Computed values

crystal  system  theory  remark  ¹⁷O isotropic hyperfine coupling constant [MHz]  ¹⁷O hyperfine principal value (smallest in magnitude) [MHz]  intermediate-magnitude principal value of the ¹⁷O hyperfine tensor [MHz]  ¹⁷O HFC tensor principal value of greatest magnitude [MHz]
a-InZnO (In:Zn = 1:3)  O atom (neighbours Zn at 1.93 Å (which has 4 O), Zn at 1.96 Å (3 O), Zn at 1.98 Å (4 O), In at 2.18 Å (5 O); 2.78 Å from the defect) at interstitial H (charge 0; as H on metal; nearest metals Zn at 1.6 Å, Zn at 1.7 Å, Zn at 2.8 Å, In at 2.9 Å and Zn at 3.4 Å)  HSE06 on r2SCAN geometries  a learned potential made the glass; the structure isn't a minimum in HSE06; this form is never the stable one in HSE06  -18.3  2.3  2.7  -59.9
low-density amorphous InGaZnO4 (5.53 g/cm³)  O atom (neighbours Zn at 2.04 Å (which has 4 O), In at 2.17 Å (5 O), In at 2.22 Å (5 O), In at 2.30 Å (4 O); 2.48 Å from the defect) at an O vacancy (charge +1; the missing O was bonded to 3 In; nearest metals In at 2.1 Å, In at 2.3 Å, In at 2.4 Å, Ga at 3.6 Å and Zn at 3.7 Å)  LAK on r2SCAN geometries  not checked against measurements; a learned potential made the glass; this form is never the stable one in HSE06  -99.0  -87.0  -88.0  -123
amorphous InGaZnO_x (In/Ga/Zn molar ratio 1/3/6)  O atom (neighbours Ga at 1.86 Å (which has 3 O), Zn at 1.89 Å (4 O), In at 2.11 Å (5 O); 2.93 Å from the defect) at an O vacancy (charge +1; the missing O was bonded to 1 Ga and 3 Zn; nearest metals Ga at 1.7 Å, Zn at 2.1 Å, Zn at 2.4 Å, Zn at 2.7 Å and Zn at 3.3 Å)  LAK on r2SCAN geometries  not checked against measurements; a learned potential made the glass; this form is never the stable one in HSE06  -67.8  -60.5  -60.7  -82.3
a-GaZnO (Ga:Zn = 1:2)  O atom (neighbours Ga at 1.87 Å (which has 4 O), Ga at 1.89 Å (4 O), Zn at 2.01 Å (3 O); 2.61 Å from the defect) at an O vacancy (charge +1; the missing O was bonded to 4 Zn; nearest metals Zn at 1.8 Å, Zn at 2.4 Å, Zn at 2.5 Å, Zn at 2.5 Å and Ga at 3.2 Å)  LAK on r2SCAN geometries  not checked against measurements; a learned potential made the glass; this form is never the stable one in HSE06  -77.0  -69.6  -69.8  -91.7
a-GaZnO (Ga:Zn = 1:5)  O atom (neighbours Ga at 1.85 Å (which has 3 O), Zn at 1.97 Å (4 O), Zn at 2.03 Å (4 O), Zn at 2.04 Å (4 O); 2.83 Å from the defect) at an O vacancy (charge +1; the missing O was bonded to 1 Ga and 2 Zn; nearest metals Ga at 1.7 Å, Zn at 1.9 Å, Zn at 2.0 Å, Ga at 3.1 Å and Zn at 3.2 Å)  DFT-r2SCAN  not checked against measurements; a learned potential made the glass; this form is never the stable one in HSE06  -39.2  -29.3  -29.5  -58.8
amorphous InGaZnO_x (In/Ga/Zn molar ratio 3/1/1)  O atom (neighbours Zn at 2.09 Å (which has 4 O), In at 2.14 Å (4 O), In at 2.15 Å (6 O), In at 2.33 Å (5 O); 2.88 Å from the defect) at an O vacancy (charge +1; the missing O was bonded to 4 In; nearest metals In at 2.1 Å, In at 2.2 Å, In at 2.5 Å, In at 2.6 Å and In at 3.6 Å)  LAK on r2SCAN geometries  not checked against measurements; a learned potential made the glass; the structure isn't a minimum in HSE06; this form is never the stable one in HSE06  -37.4  -26.6  -26.9  -58.8
amorphous InGaZnO_x (In/Ga/Zn molar ratio 2/3/1)  O atom (neighbours Ga at 1.83 Å (which has 3 O), Ga at 1.90 Å (4 O), In at 2.48 Å (6 O); 3.06 Å from the defect) at an O vacancy holding one H (charge 0; as H on metal; the missing O was bonded to 1 In and 2 Ga; nearest metals Ga at 1.8 Å, Ga at 1.9 Å, In at 2.2 Å, Ga at 3.5 Å and Ga at 3.8 Å)  LAK on r2SCAN geometries  not checked against measurements; a learned potential made the glass; this form is never the stable one in HSE06  -38.9  -23.9  -24.3  -68.4
a-InGaO (In:Ga = 1:1)  O atom (neighbours Ga at 1.84 Å (which has 4 O), In at 2.16 Å (3 O), In at 2.17 Å (5 O); 3.11 Å from the defect) at interstitial H (charge 0; as a hydroxyl; nearest metals Ga at 2.4 Å, Ga at 2.6 Å, In at 2.7 Å, In at 2.8 Å and Ga at 2.8 Å)  DFT-r2SCAN  not checked against measurements; a learned potential made the glass; this form is never the stable one in HSE06  -46.7  -34.8  -35.1  -70.2
amorphous InGaZnO_x (In/Ga/Zn molar ratio 1/2/1)  O atom (neighbours Ga at 1.80 Å (which has 3 O), Zn at 1.93 Å (4 O), In at 2.18 Å (6 O); 4.39 Å from the defect) at an O vacancy holding one H (charge 0; as H on metal; the missing O was bonded to 1 In and 2 Ga; nearest metals Ga at 1.9 Å, In at 2.1 Å, Ga at 2.6 Å, Zn at 2.7 Å and In at 3.3 Å)  DFT-r2SCAN  not checked against measurements; a learned potential made the glass; this form is never the stable one in HSE06  -26.3  -18.1  -18.6  -42.0
amorphous In-Ga oxide (In:Ga = 1:2)  O atom (neighbours Ga at 1.89 Å (which has 3 O), Ga at 1.93 Å (4 O), Ga at 2.09 Å (5 O), In at 2.35 Å (6 O); 3.69 Å from the defect) at an O vacancy holding one H (charge 0; as H on metal; the missing O was bonded to 2 Ga; nearest metals Ga at 1.6 Å, Ga at 1.9 Å, Ga at 2.6 Å, In at 3.2 Å and Ga at 3.5 Å)  HSE06 on r2SCAN geometries  not checked against measurements; a learned potential made the glass; it may ionize in a larger cell; this form is never the stable one in HSE06  -61.3  -50.7  -51.0  -82.0
a-GaZnO (Ga:Zn = 2:1)  O atom (neighbours Ga at 1.87 Å (which has 3 O), Ga at 1.87 Å (4 O), Ga at 1.93 Å (4 O); 3.18 Å from the defect) at an O vacancy (charge +1; the missing O was bonded to 2 Ga and 1 Zn; nearest metals Zn at 1.9 Å, Ga at 1.9 Å, Ga at 2.5 Å, Ga at 3.1 Å and Ga at 3.2 Å)  LAK on r2SCAN geometries  not checked against measurements; a learned potential made the glass; this form is never the stable one in HSE06  -70.7  -60.8  -60.9  -90.4
amorphous In-Ga-Zn oxide (In:Ga:Zn = 1:4:1)  O atom (neighbours Ga at 1.87 Å (which has 3 O), Ga at 1.89 Å (4 O), In at 2.21 Å (5 O); 2.8 Å from the defect) at an O vacancy (charge +1; the missing O was bonded to 3 Ga; nearest metals Ga at 1.7 Å, Ga at 2.1 Å, Ga at 2.4 Å, Ga at 3.4 Å and In at 3.6 Å)  HSE06 on r2SCAN geometries  not checked against measurements; a learned potential made the glass; this form is never the stable one in HSE06  -41.8  -35.2  -35.4  -54.9
a-GaZnO (Ga:Zn = 5:1)  O atom (neighbours Ga at 1.86 Å (which has 4 O), Ga at 1.93 Å (4 O), Zn at 2.11 Å (4 O); 2.71 Å from the defect) at an O vacancy (charge +1; the missing O was bonded to 3 Ga; nearest metals Ga at 1.9 Å, Ga at 2.1 Å, Ga at 2.2 Å, Zn at 2.9 Å and Ga at 3.0 Å)  LAK on r2SCAN geometries  not checked against measurements; a learned potential made the glass; it may ionize in a larger cell; this form is never the stable one in HSE06  -139  -130  -130  -156
a-GaZnO (Ga:Zn = 1:1)  O atom (neighbours Ga at 1.85 Å (which has 3 O), Ga at 1.90 Å (4 O), Zn at 1.96 Å (4 O); 3.06 Å from the defect) at an O vacancy (charge +1; the missing O was bonded to 1 Ga and 3 Zn; nearest metals Ga at 1.8 Å, Zn at 2.1 Å, Zn at 2.7 Å, Ga at 2.8 Å and Zn at 3.1 Å)  DFT-r2SCAN  not checked against measurements; a learned potential made the glass; this form is never the stable one in HSE06  -44.4  -32.3  -32.8  -68.0
amorphous Ga2O3  O atom (neighbours Ga at 1.84 Å (which has 4 O), Ga at 1.87 Å (4 O), Ga at 2.22 Å (5 O); 2.76 Å from the defect) at an O vacancy holding one H (charge 0; as H on metal; the missing O was bonded to 3 Ga; nearest metals Ga at 1.8 Å, Ga at 2.0 Å, Ga at 2.1 Å, Ga at 3.2 Å and Ga at 3.4 Å)  LAK on r2SCAN geometries  not checked against measurements; a learned potential made the glass; this form is never the stable one in HSE06  -33.4  -27.5  -27.7  -44.9
amorphous In-Ga-Zn oxide (In:Ga:Zn = 1:1:4)  O atom (neighbours Ga at 1.85 Å (which has 4 O), Ga at 1.85 Å (3 O), Zn at 1.98 Å (5 O); 3.0 Å from the defect) at an O vacancy (charge +1; the missing O was bonded to 1 Ga and 2 Zn; nearest metals Ga at 1.8 Å, Zn at 2.0 Å, Zn at 2.3 Å, Zn at 3.1 Å and Zn at 3.1 Å)  HSE06 on r2SCAN geometries  not checked against measurements; a learned potential made the glass; this form is never the stable one in HSE06  -47.9  -38.5  -38.9  -66.5